DFT results

Within DFT (PBEsol), Pd1 V2 (space group No. 129) is found to have a ΔH_f of -0.2 eV/atom. LiBa4CuC2O10 (space group I-42m) (+1.5% uniaxial strain along [100], other dimensions held) was studied in optPBE-vdW, where its calculated band gap E_g equals 1.2 eV. TiZr3SSe7 (space group P3m1) (+1% biaxial strain in the (0001) plane) was studied in r2SCAN meta-GGA, where its calculated band gap E_g equals 0.4 eV. Cd1 Na2 Se1 Si1 Te3 (space group No. 8) was studied in HSE06 hybrid DFT, where its effective mass of electrons equals 0.19 m_0.